Crystal & System & Theory & Remark & A$_{iso}$(⁶⁹Ga) [MHz] & Smallest-magnitude principal component of the ⁶⁹Ga HFC tensor [MHz] & ⁶⁹Ga HFC tensor principal value of intermediate magnitude [MHz] & Largest-magnitude principal component of the gallium-69 hyperfine interaction [MHz] \\
\hline
Ga$_2$O$_3$ in the amorphous phase & Ga atom (neighbours O at 1.86, 1.88 and 1.89 Å; nearest metal Ga at 2.92 Å; 1.85 Å from the defect) with the most spin in its sphere at an O vacancy (charge +1; the missing O was bonded to 3 Ga; nearest metals Ga at 1.8 Å, Ga at 1.8 Å, Ga at 1.9 Å, Ga at 3.4 Å and Ga at 3.5 Å) & r2SCAN & not checked against measurements; a learned potential made the glass; this method's Ga and In couplings were 30 to 70% too small in two measured radicals; the isotropic part lacks core polarization; this form is never the stable one in HSE06 & 2508 & 2433 & 2434 & 2657 \\
amorphous InGaZnO$_4$ with a low mass density of 5.24 g cm⁻³ & Ga atom (neighbours O at 1.82, 1.84 and 1.86 Å; nearest metal Zn at 3.13 Å; 1.84 Å from the defect) with the most spin in its sphere at an O vacancy (charge +1; the missing O was bonded to 1 Ga and 2 Zn; nearest metals Ga at 1.8 Å, Zn at 2.0 Å, Zn at 2.2 Å, Zn at 3.0 Å and Ga at 3.6 Å) & r2SCAN & not checked against measurements; a learned potential made the glass; this method's Ga and In couplings were 30 to 70% too small in two measured radicals; the isotropic part lacks core polarization; this form is never the stable one in HSE06 & 1346 & 1289 & 1292 & 1457 \\